First-principles data

| crystal | space group | system | method | remark | result |
|---|---|---|---|---|---|
| α-Al2O3 | R-3c | Ca on Al's site next to Y on Al's site, charge 0, spin 1/2, about C1 symmetry, nucleus: Al with 6 O at 1.81 to 1.98 Å, 1.96 Å from the atom with the most spin | DD-PBE0 on HSE06 geometries | - | net spin on the atom (in its Voronoi cell) -0.009 electrons |
| 2-atom Co cluster on the bare m-WO3(001) surface | - | most stable configuration found, no reaction with the surface | PBEsol | the same calculation in r2SCAN+rVV10 missed its lab check; an atom lies within the surface | energy per atom relative to the bulk metal 1.44 eV; binding energy per atom against free atoms (positive if bound) 4.38 eV |
| amorphous mixed oxide of indium, gallium and zinc in the atomic proportions 3:1:1 | - | O atom (bonded to 4 In; 3.41 Å from the defect) at an O vacancy (charge 0; the missing O was bonded to 2 In and 1 Ga; nearest metals In at 1.6 Å, Ga at 1.7 Å, In at 2.2 Å, In at 3.1 Å and Zn at 3.5 Å) | HSE06 on r²SCAN geometries | such values missed their lab check; a learned potential made the glass; the sign means little, as η is near 1 | quadrupole coupling C_Q of ¹⁷O 1.73 MHz |
| Ge | Fd-3m | Pt on Ge's site at the 30° Shockley partial, Burgers vector 1/6⟨112⟩, line along ⟨110⟩, glide plane (111), core structure: glide set, with its core atoms paired along the line, one defect per 16.1 Å of line | HSE06 on r²SCAN geometries | not checked against measurements; an electronic state is unsure | most stable charge state (at the core, Fermi level at mid-gap) -1 e; most stable charge state (in the bulk, Fermi level at mid-gap) 0.00 e; transition level above the bulk valence band (0/-1, at the core) 0.30 eV; transition level above the bulk valence band (-1/-2, at the core) 0.44 eV; transition level above the bulk valence band (+1/0, in the bulk) 0.08 eV; transition level above the bulk valence band (0/-1, in the bulk) 0.47 eV |
| glassy Ga2O3 | - | O atom (bonded to 3 Ga at 1.83 to 2.02 Å), no defects, quench #5 | r²SCAN with semicore states | such values missed their lab check; a learned potential made the glass | quadrupole coupling C_Q of ¹⁷O 5.25 MHz |
| β-Si3N4(0001) with NH2 and NH coverages of 6.0 and 6.0 nm⁻² | - | band of the symmetric Si-Cl stretch of Cl bonded to Si (mixed with the skeletal bend at SiH bonded to two Cl and N; one mode per cell) at the reacting site after the step N-H* + SiHCl3 → N-SiHCl2* + HCl, cell area 1.5 nm² | r²SCAN+rVV10 | the product may have lower forms; less sure, as it couples to atoms that were held | share of the named motion in the band 76 % |
| cubic ZnSe (zinc(II) selenide) | #216 | vacant Zn site at the Zn-core 30° Shockley partial dislocation, Burgers vector 1/6⟨112⟩, line along ⟨110⟩, glide plane (111), core structure: glide set, unreconstructed, one defect per 16.0 Å of line | r2SCAN | - | distance of its best site from the core's centre (charge -2) 0.2 Å; excess Voronoi volume of its best site in the clean core (charge -2) 14.5 % |
| Y-doped wurtzite ZnO with Y on 8.33% of cation sites and charge-compensating vacancies on 4.17% of cation sites | - | zero stress, one Zn42Y4O48 special quasirandom structure (SQS) | r²SCAN+rVV10 | - | mean bond length of Y 2.210 Å; mean bond length of O 1.980 Å |